Simulation summary

formula; symmetry; case; theory; result; measured
oxalonitrile; Pbca, no. 61; under an applied pressure of 4 GPa; r2SCAN+D3(BJ)-ATM; calculated minimum vertical band gap 4.082 eV; -
rocksalt burnt lime; -; sheared by +5.4% between the [110] and [001] axes; B3LYP; "calculated minimum vertical band gap 5.950 eV; elastic strain energy 10.54 meV per atom; shear stress τ 4.326 GPa"; unstrained CaO (NaCl structure, Fm-3m): smallest direct gap = 6.88 eV (2 K, at X)
lanthanum zirconium bismuth oxide LaZrBiO6; P312, no. 149; -; WC; calculated minimum vertical band gap 2.040 eV; -
barium magnesium oxide BaMg2O3; Immm, no. 71; -; hybrid DFT (HSE06); calculated minimum vertical band gap 4.942 eV; -